DFT results

Crystal  Space group  System  Method  Remark  Migration barrier (along [001]) [eV]
Ti  P63/mmc  Cr migration by the interstitial mechanism  r²SCAN  not checked against measurements; a lower path may be missing; activation energies built on it missed their lab check  0.07